DFT results

hexagonal In9Co2Ca (P6/mmm), Fe_Co, sublattice concentration 1/6 by r2SCAN -> a 8.709 Å, lattice parameter c 4.163 Å, average of the 9 shortest interatomic distances from the doping site 2.716 Å, change in average atomic volume 0.063 %
orthorhombic Ni5PdFe2 (Pbam) by EV93 -> D(E) averaged from about 0.4 eV below to about 0.4 eV above EF 0.803 states/eV per atom, electron spin polarization in an energy window around EF -64.81 %, maximum spin magnetic moment on a single atom 3.026 Bohr magnetons
(110) monoclinic Cr2ScTe4 surface (C2/m), film thickness 11.3 Å by HSE12s -> net magnetization 1.00 μB/atom
trigonal Mo2VCsO8 (P-3m1) by PBEsol+SOC -> net magnetization 0.17 μB/atom
tetragonal VNbZrN (P4mm) by SevenNet-l3i5 (machine-learned potential) -> volume per atom 14.6 Å³ per atom
A15 AuV3 (Pm-3n), Lu_Au, sublattice concentration 1/8 by r2SCAN -> a 4.864 Å, average of the 12 shortest interatomic distances from the doping site 2.778 Å, change in average atomic volume 1.449 %
orthorhombic GeSi6C (Pmm2), As_Si (site 1 of 6), sublattice concentration 1/48 by r2SCAN -> a 3.675 Å, cell length b 3.675 Å, lattice parameter c 10.45 Å, average of the 4 shortest interatomic distances from the doping site 2.370 Å, change in average atomic volume 0.096 %
tetragonal InAuMg2 (P4/mmm), Ca_Mg, sublattice concentration 1/16 by optB88-vdW (remark: doubtful: it includes the strain energy of another functional's geometry) -> substitutional energy -0.69 eV
trigonal Bi3NiCo2La9 (P-3m1) by MACE-MPA-0 (machine-learned potential) -> E_f -0.51 eV atom⁻¹
triclinic Pt3V2Se5Te5 (P1), neutral Vac_Pt (site 1 of 3), 30 atoms per supercell, pure elements as reference by MACE-MPA-0 (machine-learned potential) (remark: doubtful: it includes the strain energy of another functional's geometry) -> energy of formation 1.60 eV
orthorhombic KH2N (P2_12_12), neutral V_N, 32 atoms per supercell, pure elements as reference by PBEsol (remark: doubtful: the cell isn't fully relaxed) -> energy of formation 2.65 eV
WAlO4 (C2/m), Na substituting for Al, 1 in 6 by DSH -> theoretical maximum gap around the Fermi energy 3.310 eV, theoretical energy gap between occupied and unoccupied states 3.310 eV
cubic MgLi2Si (F-43m), neutral Mg_Li (next to 4 Li and 4 Si), 64 atoms per supercell, pure elements as reference by r2SCAN (remark: doubtful) -> energy of formation 0.73 eV
tetragonal AlZn (P4/mmm), Cd_Zn, sublattice concentration 1/16 by r2SCAN -> a 2.814 Å, lattice parameter c 3.936 Å, average of the 12 shortest interatomic distances from the doping site 2.861 Å, change in average atomic volume 1.700 %
orthorhombic Au2Ca2Ba (Cmc2_1), neutral V_Ca (4-fold site), 30-atom simulation cell by BEEF-vdW -> D(E) averaged from about 0.4 eV below to about 0.4 eV above EF 0.742 states/eV per atom
(110) orthorhombic RuTi2 surface (Cmcm), film thickness 8.9 Å by r2SCAN -> D(E) averaged from about 0.2 eV below to about 0.2 eV above EF 0.914 states/eV per atom
rhombohedral Co4Fe (R-3m) by PBEsol+SOC -> D(E) averaged from about 0.2 eV below to about 0.2 eV above EF 1.157 states/eV per atom, maximum spin magnetic moment on a single atom 2.607 Bohr magnetons, maximum absolute site-resolved orbital moment m_orb 0.068 Bohr magnetons
hexagonal Pt2B (P6_3/mmc), Li_Pt, 25% Li-doped by HSE06 -> D(E) averaged from about 0.4 eV below to about 0.4 eV above EF 0.336 states/eV per atom
trigonal MnLiTlRbH6 (P3m1) by MACE-MPA-0 (machine-learned potential) -> volume per atom 13.5 Å³ per atom
ScZr8, (001) film, about 9 Å thick, with Lu for the outermost Sc by PBEsol -> work function Φ 3.87 eV
Sc3Cu4Sn2 (P31m), Pt substituting for Cu (9-fold site), 1 in 12 by N12 (remark: doubtful: it includes the strain energy of another functional's geometry) -> substitutional energy -1.15 eV
tetragonal ordered Mg0.25Cd0.25Zn0.5O (I-4), As_O, sublattice concentration 1/16 by SOGGA -> theoretical energy gap between occupied and unoccupied states 0.000 eV
L10 NiPt (P4/mmm), Na substituting for Ni, 1 in 16 by HISS (remark: doubtful: the run may have ended in a false, metastable or unconverged electronic or spin state) -> D(E) averaged from about 0.4 eV below to about 0.4 eV above EF 0.258 states/eV per atom, electron spin polarization in an energy window around EF -23.21 %, total magnetic moment per cell 23.25 Bohr magnetons, maximum spin magnetic moment on a single atom 1.460 Bohr magnetons
(100) orthorhombic CdPb4S5 surface (Immm), film thickness 4.1 Å by vdW-DF2 (remark: doubtful: it includes the strain energy of another functional's geometry) -> E_surf 0.26 J/m²